{"formula": "AlO8Sr4Ta", "sg": "Cmmm", "xc": "r2SCAN", "mean net atomic charge of Sr from Bader analysis [e]": 1.59, "mean net atomic charge of Al from Bader analysis [e]": 2.59, "mean net atomic charge of Ta from Bader analysis [e]": 2.95, "mean net atomic charge of O from Bader analysis [e]": -1.49}
{"formula": "AuInMg2Se4", "sg": "I-42m", "xc": "r2SCAN+rVV10", "mean net atomic charge of Mg from Bader analysis [e]": 1.65, "mean net atomic charge of Au from Bader analysis [e]": 0.02, "mean net atomic charge of In from Bader analysis [e]": 1.15, "mean net atomic charge of Se from Bader analysis [e]": -1.12}
{"formula": "Ge2InNaO6 pyroxene", "xc": "r2SCAN", "mean net atomic charge of Na from Bader analysis [e]": 0.89, "mean net atomic charge of In from Bader analysis [e]": 2.04, "mean net atomic charge of Ge from Bader analysis [e]": 2.49, "mean net atomic charge of O from Bader analysis [e]": -1.32}
{"formula": "NaLa(SO4)2·H2O", "sg": "P3121", "xc": "r2SCAN", "mean net atomic charge of Na from Bader analysis [e]": 0.92, "mean net atomic charge of La from Bader analysis [e]": 2.35, "mean net atomic charge of H from Bader analysis [e]": 0.63, "mean net atomic charge of S from Bader analysis [e]": 4.09, "mean net atomic charge of O from Bader analysis [e]": -1.41}
{"formula": "ScIr2Al", "sg": "P4/mmm", "xc": "r2SCAN", "mean net atomic charge of Sc from Bader analysis [e]": 1.61, "mean net atomic charge of Ir from Bader analysis [e]": -1.86, "mean net atomic charge of Al from Bader analysis [e]": 2.11}
{"formula": "Ca2F5O2", "sg": "Cmmm", "xc": "r2SCAN", "mean net atomic charge of Ca from Bader analysis [e]": 1.68, "mean net atomic charge of O from Bader analysis [e]": 0.24, "mean net atomic charge of F from Bader analysis [e]": -0.77}
{"formula": "Ca3Pd5Ga2", "sg": "P4/mbm", "xc": "r2SCAN", "mean net atomic charge of Ca from Bader analysis [e]": 1.38, "mean net atomic charge of Pd from Bader analysis [e]": -0.92, "mean net atomic charge of Ga from Bader analysis [e]": 0.23}
{"formula": "I4TlV", "sg": "P-1", "xc": "r2SCAN+U+rVV10", "mean net atomic charge of Tl from Bader analysis [e]": 0.59, "mean net atomic charge of V from Bader analysis [e]": 1.41, "mean net atomic charge of I from Bader analysis [e]": -0.50}
{"formula": "Ag2Ba5Sn", "sg": "I4/mcm", "xc": "r2SCAN", "mean net atomic charge of Ba from Bader analysis [e]": 0.99, "mean net atomic charge of Ag from Bader analysis [e]": -1.32, "mean net atomic charge of Sn from Bader analysis [e]": -2.24}
{"formula": "FeNa3O3", "sg": "P21/c", "xc": "r2SCAN+U", "mean net atomic charge of Na from Bader analysis [e]": 0.86, "mean net atomic charge of Fe from Bader analysis [e]": 1.69, "mean net atomic charge of O from Bader analysis [e]": -1.42}
{"formula": "Ca3YCo8P8", "sg": "P4/mmm", "xc": "r2SCAN", "mean net atomic charge of Ca from Bader analysis [e]": 1.37, "mean net atomic charge of Y from Bader analysis [e]": 1.72, "mean net atomic charge of Co from Bader analysis [e]": 0.04, "mean net atomic charge of P from Bader analysis [e]": -0.77}
{"formula": "C12H20MnN6O8S2", "sg": "C2/m", "xc": "r2SCAN+rVV10", "mean net atomic charge of Mn from Bader analysis [e]": 1.60, "mean net atomic charge of C from Bader analysis [e]": 0.40, "mean net atomic charge of O from Bader analysis [e]": -0.96, "mean net atomic charge of N from Bader analysis [e]": -0.95, "mean net atomic charge of H from Bader analysis [e]": 0.33, "mean net atomic charge of S from Bader analysis [e]": 0.17}
{"formula": "PSc2Se", "sg": "R-3m", "xc": "r2SCAN", "mean net atomic charge of Sc from Bader analysis [e]": 1.67, "mean net atomic charge of P from Bader analysis [e]": -1.92, "mean net atomic charge of Se from Bader analysis [e]": -1.42}
{"formula": "Ir4MgTi3", "sg": "R-3m", "xc": "r2SCAN", "mean net atomic charge of Mg from Bader analysis [e]": 1.62, "mean net atomic charge of Ti from Bader analysis [e]": 1.59, "mean net atomic charge of Ir from Bader analysis [e]": -1.59}
{"formula": "In2PtRh3Y2", "sg": "P3m1", "xc": "r2SCAN", "mean net atomic charge of Y from Bader analysis [e]": 1.74, "mean net atomic charge of Rh from Bader analysis [e]": -0.99, "mean net atomic charge of Pt from Bader analysis [e]": -1.34, "mean net atomic charge of In from Bader analysis [e]": 0.41}
{"formula": "Au4GaMg3", "sg": "P4/mmm", "xc": "r2SCAN", "mean net atomic charge of Mg from Bader analysis [e]": 1.63, "mean net atomic charge of Au from Bader analysis [e]": -1.34, "mean net atomic charge of Ga from Bader analysis [e]": 0.48}
{"formula": "CeCm5N6", "sg": "C2/m", "xc": "r2SCAN", "mean net atomic charge of Ce from Bader analysis [e]": 1.88, "average Bader charge of Cm [e]": 1.72, "mean net atomic charge of N from Bader analysis [e]": -1.74}
{"formula": "AgBi2Rb5", "sg": "P63/mmc", "xc": "r2SCAN+rVV10", "mean net atomic charge of Rb from Bader analysis [e]": 0.70, "mean net atomic charge of Ag from Bader analysis [e]": -0.55, "mean net atomic charge of Bi from Bader analysis [e]": -1.47}
{"formula": "TiZr8", "sg": "I4/mmm", "xc": "r2SCAN", "mean net atomic charge of Zr from Bader analysis [e]": -0.02, "mean net atomic charge of Ti from Bader analysis [e]": 0.20}
{"formula": "InLa4N", "sg": "Cmcm", "xc": "r2SCAN", "mean net atomic charge of La from Bader analysis [e]": 0.91, "mean net atomic charge of In from Bader analysis [e]": -1.81, "mean net atomic charge of N from Bader analysis [e]": -1.84}
{"formula": "Cs4F12GaNa2Sc", "sg": "R-3m", "xc": "r2SCAN", "mean net atomic charge of Cs from Bader analysis [e]": 0.92, "mean net atomic charge of Na from Bader analysis [e]": 0.90, "mean net atomic charge of Sc from Bader analysis [e]": 2.23, "mean net atomic charge of Ga from Bader analysis [e]": 2.16, "mean net atomic charge of F from Bader analysis [e]": -0.82}
{"formula": "C2H10Cl2N2O", "sg": "P21/c", "xc": "r2SCAN+rVV10", "mean net atomic charge of C from Bader analysis [e]": 0.36, "mean net atomic charge of H from Bader analysis [e]": 0.36, "mean net atomic charge of O from Bader analysis [e]": -1.18, "mean net atomic charge of N from Bader analysis [e]": -0.81, "mean net atomic charge of Cl from Bader analysis [e]": -0.75}
{"formula": "Cs3F8U", "sg": "P63mc", "xc": "r2SCAN+U", "mean net atomic charge of Cs from Bader analysis [e]": 0.93, "mean net atomic charge of U from Bader analysis [e]": 3.17, "mean net atomic charge of F from Bader analysis [e]": -0.74}
{"formula": "CaCl2CuO2Sr", "sg": "I4mm", "xc": "r2SCAN+U", "mean net atomic charge of Sr from Bader analysis [e]": 1.60, "mean net atomic charge of Ca from Bader analysis [e]": 1.60, "mean net atomic charge of Cu from Bader analysis [e]": 1.09, "mean net atomic charge of O from Bader analysis [e]": -1.33, "mean net atomic charge of Cl from Bader analysis [e]": -0.82}
{"formula": "CrZn7", "sg": "Fm-3m", "xc": "r2SCAN", "mean net atomic charge of Cr from Bader analysis [e]": 0.55, "mean net atomic charge of Zn from Bader analysis [e]": -0.08}
{"formula": "Hf2PdPt5", "sg": "Pbam", "xc": "r2SCAN", "mean net atomic charge of Hf from Bader analysis [e]": 1.99, "mean net atomic charge of Pd from Bader analysis [e]": -0.36, "mean net atomic charge of Pt from Bader analysis [e]": -0.72}
{"formula": "ScPd12In3", "sg": "P4/mmm", "xc": "r2SCAN", "mean net atomic charge of Sc from Bader analysis [e]": 1.67, "mean net atomic charge of Pd from Bader analysis [e]": -0.35, "mean net atomic charge of In from Bader analysis [e]": 0.85}
{"formula": "Ca4IrO6", "sg": "R-3c", "xc": "r2SCAN", "mean net atomic charge of Ca from Bader analysis [e]": 1.56, "mean net atomic charge of Ir from Bader analysis [e]": 1.58, "mean net atomic charge of O from Bader analysis [e]": -1.30}
{"formula": "CuGaIrMn", "sg": "F-43m", "xc": "r2SCAN", "mean net atomic charge of Mn from Bader analysis [e]": 0.78, "mean net atomic charge of Ir from Bader analysis [e]": -1.20, "mean net atomic charge of Cu from Bader analysis [e]": 0.04, "mean net atomic charge of Ga from Bader analysis [e]": 0.39}
{"formula": "bcc Sn", "sg": "Im-3m", "xc": "r2SCAN", "mean net atomic charge of Sn from Bader analysis [e]": 0.00}
{"formula": "Ga8LaNi4", "sg": "I4/mmm", "xc": "r2SCAN", "mean net atomic charge of La from Bader analysis [e]": 1.36, "mean net atomic charge of Ni from Bader analysis [e]": -0.39, "mean net atomic charge of Ga from Bader analysis [e]": 0.03}
{"formula": "MnIr5Al6", "sg": "Cmmm", "xc": "r2SCAN", "mean net atomic charge of Mn from Bader analysis [e]": -0.61, "mean net atomic charge of Ir from Bader analysis [e]": -2.56, "mean net atomic charge of Al from Bader analysis [e]": 2.23}